First-principles data

Formula; Symmetry; Case; Method; Result
monoclinic Bi2SnO4; No. 14; -; r2SCAN+rVV10; ΔEf -1.2 eV per atom
Ti6Fe4GeC6As; Pmm2; -; r²SCAN; ΔEf -0.6 eV per atom
trigonal Zr2AgB3; No. 164; -; r²SCAN; bulk modulus B0 167 GPa
Fe3AlO6; Ia-3; -; r2SCAN+U; total magnetic moment per atom 0.0 μ_B/atom
rhombohedral Y3ThH6; No. 166; -; r2SCANh; cell volume per atom 14 A^3/atom
orthorhombic CoNi; No. 62; (210) facet; GGA-PBEsol; E_vac − EF 5.0 eV
ZnSnSiO5; Pnma; -; r2SCAN+rVV10; "ρ_calc 4.92 g/cm^3; E_compound − E_competing phases 81 meV atom⁻¹; cohesive energy 5.25 eV per atom"
tetragonal MnPdPt2; No. 123; -; r²SCAN; cell volume per atom 15 A^3/atom